Simulation summary

Crystal; System; Theory; Remark; Result
the reaction Ti(N(CH3)2)2Cl2* + H* → Ti(N(CH3)2)2Cl* + HCl* on Si/Ti-terminated Ti5Si3(0001); -; harmonic transition-state theory on optB88-vdW//rev-vdW-DF2; "the same calculation in rev-vdW-DF2 missed its lab check on barriers; the program warned about an electronic state; the path's real top is probably higher; probably too high; only an estimate, as no saddle converged"; "log10 of the forward rate constant in s⁻¹ (200 °C, per site at unit coverages) -14.8; log10 of the forward rate constant in s⁻¹ (300 °C, per site at unit coverages) -9.4; log10 of the forward rate constant in s⁻¹ (400 °C, per site at unit coverages) -5.5; log10 of the backward rate constant in s⁻¹ (300 °C, per site at unit coverages) 9.5"
bond-breaking step CFO* → CF* + O* on oxygen-precovered ruthenium (0001), 9.8 O nm⁻²; simulation cell of 1.02 nm² in the surface plane; harmonic transition-state theory on RPBE//rev-vdW-DF2; "the barrier may be too high, as the path starts above the reactants' lowest state; the layer rearranges into a higher form than its reference, and a lower one may exist"; "log10 of the forward rate constant in s⁻¹ (200 °C) -4.8; log10 of the forward rate constant in s⁻¹ (300 °C) -1.7; log10 of the forward rate constant in s⁻¹ (400 °C) 0.5; log10 of the backward rate constant in s⁻¹ (300 °C, per site at unit coverages) -0.7"
reaction Rh(acac)(cod)* + O* → Rh(acac)* + cyclo[CH(O)CH2CH2CHCHCH2CH2CH]* on Rh(111) precovered with 7.6 O per nm²; 1.57 nm² cell, acac: acetylacetonate, cod: 1,5-cyclooctadiene; harmonic transition-state theory on RPBE//rev-vdW-DF2; "the layer rearranges into a higher form than its reference, and a lower one may exist; the layer has a lower arrangement that the search missed; the barrier may be too high, as the path starts above the reactants' lowest state; the search may have missed a lower arrangement of the layer; the barrier may be too low, as DFT didn't follow the whole path; DFT didn't follow the whole path; may be too fast, as any rise to the separated fragments isn't counted"; "log10 of the forward rate constant in s⁻¹ (200 °C, per site at unit coverages) -38.2; log10 of the forward rate constant in s⁻¹ (300 °C, per site at unit coverages) -29.5; log10 of the forward rate constant in s⁻¹ (400 °C, per site at unit coverages) -23.4"
SiF₂CH₃* → SiFCH₃* + F* on Pt(111); -; harmonic transition-state theory on RPBE//rev-vdW-DF2; -; "log10 of the forward rate constant in s⁻¹ (200 °C) -5.7; log10 of the forward rate constant in s⁻¹ (300 °C) -2.5; log10 of the forward rate constant in s⁻¹ (400 °C) -0.2; log10 of the backward rate constant in s⁻¹ (300 °C, per site at unit coverages) 10.6"
elementary step (CH₃)₂NNH₂* → CH₃N(CH₂)NH₂* + H* over Mo(110) in the presence of 1.7 adsorbed PhEt molecules per nm²; 1.75 nm² cell, PhEt: ethylbenzene; harmonic transition-state theory on rev-vdW-DF2; "this method missed its lab check on clean surfaces' barriers; the search may have missed a lower arrangement of the layer; may be too fast, as any rise to the separated fragments isn't counted"; "log10 of the forward rate constant in s⁻¹ (200 °C) 10.5; log10 of the forward rate constant in s⁻¹ (300 °C) 10.9; log10 of the forward rate constant in s⁻¹ (400 °C) 11.2"
reaction SiH3CH3* → CH3* + SiH3* on Si-terminated tetragonal MoSi2(112) precovered with 3.6 (Cp) per nm²; simulation cell of 1.65 nm² in the surface plane; harmonic transition-state theory on r2SCAN+rVV10//rev-vdW-DF2; "the same calculation in rev-vdW-DF2 missed its lab check on clean surfaces' barriers; the barrier may be too high, as the path starts above the reactants' lowest state; the layer rearranges into a higher form than its reference, and a lower one may exist; the search may have missed a lower arrangement of the layer"; "log10 of the forward rate constant in s⁻¹ (200 °C) -16.0; log10 of the forward rate constant in s⁻¹ (300 °C) -11.3; log10 of the forward rate constant in s⁻¹ (400 °C) -7.9; log10 of the reaction probability per collision from the gas (300 °C, if the layer doesn't block it) -24.0"
the reaction C6H6* → cyclo[CCHCHCHCHCH]* + H* on Ir(100); -; harmonic transition-state theory on r2SCAN+rVV10//rev-vdW-DF2; the same calculation in rev-vdW-DF2 missed its lab check on barriers; "log10 of the forward rate constant in s⁻¹ (200 °C) -0.2; log10 of the forward rate constant in s⁻¹ (300 °C) 2.1; log10 of the forward rate constant in s⁻¹ (400 °C) 3.7; log10 of the backward rate constant in s⁻¹ (300 °C, per site at unit coverages) 6.3; log10 of the reaction probability per collision from the gas (300 °C) 0.0"
the reaction COOH* → CO* + OH* on Al/Ru-terminated RuAl(110); -; harmonic transition-state theory on rev-vdW-DF2; "this method missed its lab check on barriers; the saddle is mainly another motion than the bond's breaking"; "log10 of the forward rate constant in s⁻¹ (200 °C) 8.5; log10 of the forward rate constant in s⁻¹ (300 °C) 9.2; log10 of the forward rate constant in s⁻¹ (400 °C) 9.7; log10 of the backward rate constant in s⁻¹ (300 °C, per site at unit coverages) -3.5"
hydrogen transfer to the surface (Ti(CH₃)Cl₃* → Ti(CH₂)Cl₃* + H*) on Si-terminated C54-TiSi₂(111) with an initial I adatom density of 5.9 nm⁻²; simulation cell of 1.36 nm² in the surface plane; harmonic transition-state theory on r2SCAN+rVV10//rev-vdW-DF2; "the same calculation in rev-vdW-DF2 missed its lab check on clean surfaces' barriers; an adsorbed state may be short-lived; the layer has a lower arrangement that the search missed; the surface itself rearranges; may be too fast, as any rise to the separated fragments isn't counted"; "log10 of the forward rate constant in s⁻¹ (200 °C) -7.2; log10 of the forward rate constant in s⁻¹ (300 °C) -3.9; log10 of the forward rate constant in s⁻¹ (400 °C) -1.6"
H loss from N(CH₃)₂* to give CH₃NCH₂* and H* on the Si-terminated (101̄2) facet of NbSi₂ already carrying 13.7 Si adatoms per nm²; simulation cell of 1.53 nm² in the surface plane; harmonic transition-state theory on r2SCAN+rVV10//rev-vdW-DF2; "the same calculation in rev-vdW-DF2 missed its lab check on clean surfaces' barriers; the surface itself rearranges; the layer rearranges into a higher form than its reference, and a lower one may exist; the layer has a lower arrangement that the search missed"; "log10 of the forward rate constant in s⁻¹ (200 °C) 0.4; log10 of the forward rate constant in s⁻¹ (300 °C) 2.6; log10 of the forward rate constant in s⁻¹ (400 °C) 4.1"
surface dissociation step CH₃CNCH₃* + * → CH₃CNCH₂* + H* on Co/Si-terminated CoSi₂(110); -; harmonic transition-state theory on RPBE//rev-vdW-DF2; -; "log10 of the forward rate constant in s⁻¹ (200 °C) -0.2; log10 of the forward rate constant in s⁻¹ (300 °C) 2.0; log10 of the forward rate constant in s⁻¹ (400 °C) 3.6; log10 of the backward rate constant in s⁻¹ (300 °C, per site at unit coverages) 6.7"
surface reaction COH(a) → CO(a) + H(a) on the Si termination of HfSi(210) (unit cell axes b < c < a); -; harmonic transition-state theory on rev-vdW-DF2; this method missed its lab check on barriers; "log10 of the forward rate constant in s⁻¹ (200 °C) 8.6; log10 of the forward rate constant in s⁻¹ (300 °C) 9.4; log10 of the forward rate constant in s⁻¹ (400 °C) 10.0; log10 of the backward rate constant in s⁻¹ (300 °C, per site at unit coverages) 1.5"
the reaction Al(N(CH3)2)2(EtCp)* → Al(N(CH3)2)(EtCp)* + N(CH3)2* on Al/Ir-terminated IrAl(110); -; harmonic transition-state theory on r2SCAN+rVV10//rev-vdW-DF2; "the same calculation in rev-vdW-DF2 missed its lab check on barriers; an adsorbate's ring lies on the surface, and has nearly left its metal"; "log10 of the forward rate constant in s⁻¹ (200 °C) 1.3; log10 of the forward rate constant in s⁻¹ (300 °C) 3.4; log10 of the forward rate constant in s⁻¹ (400 °C) 4.9; log10 of the backward rate constant in s⁻¹ (300 °C, per site at unit coverages) 2.5"
reaction Al(N(CH3)2)2* + ZrCpCl3* → Al(N(CH3)2)2Cl* + ZrCpCl2* on Al-terminated D023-ZrAl3(110); -; harmonic transition-state theory on optB88-vdW//rev-vdW-DF2; the same calculation in rev-vdW-DF2 missed its lab check on barriers; "log10 of the forward rate constant in s⁻¹ (200 °C, per site at unit coverages) 8.9; log10 of the forward rate constant in s⁻¹ (300 °C, per site at unit coverages) 9.5; log10 of the forward rate constant in s⁻¹ (400 °C, per site at unit coverages) 9.9; log10 of the backward rate constant in s⁻¹ (300 °C, per site at unit coverages) 4.8"
reaction Si2H6* → 2 SiH3* on Co/Si-terminated CoSi(100) precovered with 1.3 iPr-amd per nm²; 1.56 nm² cell, iPr-amd: N,N'-diisopropylacetamidinate; harmonic transition-state theory on r2SCAN+rVV10//rev-vdW-DF2; "the same calculation in rev-vdW-DF2 missed its lab check on clean surfaces' barriers; it may split as it lands; the barrier may be too high, as the path starts above the reactants' lowest state; the slab's lower magnetic state isn't used"; "log10 of the forward rate constant in s⁻¹ (200 °C) -0.2; log10 of the forward rate constant in s⁻¹ (300 °C) 2.1; log10 of the forward rate constant in s⁻¹ (400 °C) 3.7"
CHCHCH* → C₂H₂* + CH* on Al-terminated NiAl(100); -; harmonic transition-state theory on optB88-vdW//rev-vdW-DF2; "the same calculation in rev-vdW-DF2 missed its lab check on barriers; a much lower path may exist"; "log10 of the forward rate constant in s⁻¹ (200 °C) -7.8; log10 of the forward rate constant in s⁻¹ (300 °C) -4.2; log10 of the forward rate constant in s⁻¹ (400 °C) -1.6; log10 of the backward rate constant in s⁻¹ (300 °C, per site at unit coverages) -2.9"
the reaction CC(O)CC(CF3)O* → CCCC(CF3)O* + O* on Al/Cu-terminated θ-CuAl2(101); -; harmonic transition-state theory on rev-vdW-DF2; "this method missed its lab check on barriers; the surface itself rearranges"; "log10 of the forward rate constant in s⁻¹ (200 °C) 2.4; log10 of the forward rate constant in s⁻¹ (300 °C) 4.3; log10 of the forward rate constant in s⁻¹ (400 °C) 5.7; log10 of the backward rate constant in s⁻¹ (300 °C, per site at unit coverages) -3.2"
the reaction Al(CH3)* + H* → Al* + CH4* on Al/Cu-terminated η2-CuAl(001) (axes b < c < a); -; harmonic transition-state theory on optB88-vdW//rev-vdW-DF2; "the same calculation in rev-vdW-DF2 missed its lab check on barriers; a lower minimum lies just before the saddle"; "log10 of the forward rate constant in s⁻¹ (200 °C, per site at unit coverages) -3.2; log10 of the forward rate constant in s⁻¹ (300 °C, per site at unit coverages) -0.4; log10 of the forward rate constant in s⁻¹ (400 °C, per site at unit coverages) 1.5"
reaction Mo((CH3)3CN)2(N(CH3)2)* → Mo((CH3)3CN)(N(CH3)2)* + (CH3)3CN* on Si-terminated Mo5Si3(110); -; harmonic transition-state theory on optB88-vdW//rev-vdW-DF2; the same calculation in rev-vdW-DF2 missed its lab check on barriers; "log10 of the forward rate constant in s⁻¹ (200 °C) 11.4; log10 of the forward rate constant in s⁻¹ (300 °C) 11.7; log10 of the forward rate constant in s⁻¹ (400 °C) 11.9"
reaction Ti(CH3)Cl3* + Al* → Ti(CH3)Cl2* + AlCl* on Al-terminated γ-TiAl(110) precovered with 17.5 Al per nm²; simulation cell of 1.37 nm² in the surface plane; harmonic transition-state theory on optB88-vdW//rev-vdW-DF2; "the same calculation in rev-vdW-DF2 missed its lab check on clean surfaces' barriers; only an estimate, as no saddle converged; may be too fast, as any rise to the separated fragments isn't counted"; "log10 of the forward rate constant in s⁻¹ (200 °C, per site at unit coverages) 12.6; log10 of the forward rate constant in s⁻¹ (300 °C, per site at unit coverages) 12.6; log10 of the forward rate constant in s⁻¹ (400 °C, per site at unit coverages) 12.5"
bond scission in Ta(CH₃)NCl₂* to give TaNCl₂* and CH₃* on the N-terminated ε-TaN(101̄1) slab; -; harmonic transition-state theory on r2SCAN+rVV10//rev-vdW-DF2; "the same calculation in rev-vdW-DF2 missed its lab check on barriers; an earlier saddle may be higher"; "log10 of the forward rate constant in s⁻¹ (200 °C) 6.4; log10 of the forward rate constant in s⁻¹ (300 °C) 7.5; log10 of the forward rate constant in s⁻¹ (400 °C) 8.2; log10 of the backward rate constant in s⁻¹ (300 °C, per site at unit coverages) 2.3"
reaction MoF₅* + Si* → MoF₄* + SiF* on Si-terminated Mo₃Si(110) precovered with 8.9 Si per nm²; simulation cell of 1.35 nm² in the surface plane; harmonic transition-state theory on rev-vdW-DF2; "this method missed its lab check on clean surfaces' barriers; only an estimate, as no saddle converged; may be too fast, as any rise to the separated fragments isn't counted"; "log10 of the forward rate constant in s⁻¹ (200 °C, per site at unit coverages) 9.8; log10 of the forward rate constant in s⁻¹ (300 °C, per site at unit coverages) 10.5; log10 of the forward rate constant in s⁻¹ (400 °C, per site at unit coverages) 10.9"
reaction Ni(iPr-dad)2* → Ni(CH3CH(CH3)NCHCHNC(CH3)CH3)(iPr-dad)* + H* on Ni/Si-terminated NiSi(111) precovered with 1.3 N(CH3)2 per nm²; 1.54 nm² cell, iPr-dad: 1,4-diisopropyl-1,4-diazabutadiene; harmonic transition-state theory on rev-vdW-DF2; "this method missed its lab check on clean surfaces' barriers; may be too fast, as any rise to the separated fragments isn't counted"; "log10 of the forward rate constant in s⁻¹ (200 °C) 5.3; log10 of the forward rate constant in s⁻¹ (300 °C) 6.6; log10 of the forward rate constant in s⁻¹ (400 °C) 7.6"
surface dissociation step HfH(NH)F* + * → HfH(NH)* + F* on Hf/N-terminated HfN(100); -; harmonic transition-state theory on optB88-vdW//rev-vdW-DF2; the same calculation in rev-vdW-DF2 missed its lab check on barriers; "log10 of the forward rate constant in s⁻¹ (200 °C) -0.5; log10 of the forward rate constant in s⁻¹ (300 °C) 1.7; log10 of the forward rate constant in s⁻¹ (400 °C) 3.3; log10 of the backward rate constant in s⁻¹ (300 °C, per site at unit coverages) 5.1"